DFT results

Q: What does optB86b-vdW give for a (010) slab of MoCr (Cmmm) (thickness t = 6.4 Å)?
A: The net magnetic moment μ is 0.21 Bohr magnetons per atom.

Q: What does BEEF-vdW give for CoPt (R3m)?
A: The net magnetic moment μ is 1.03 Bohr magnetons per atom.
As measured, CoPt (tetragonal, P4/mmm) has a saturation moment per atom of 1.18 μB (low temperature).